Calculated properties

amorphous In-Ga oxide (In:Ga = 3:1), O atom (bonded to 3 In and 1 Ga; 3.93 Å from the defect) at interstitial H (charge +1; as a hydroxyl; nearest metals In at 2.4 Å, In at 2.6 Å, Ga at 2.8 Å, In at 2.8 Å and In at 3.0 Å) / HSE06 on r2SCAN geometries (remark: such values missed their lab check; a learned potential made the glass; includes a lasting rearrangement of the glass) / ¹⁷O NMR quadrupolar coupling parameter C_Q 1.92 MHz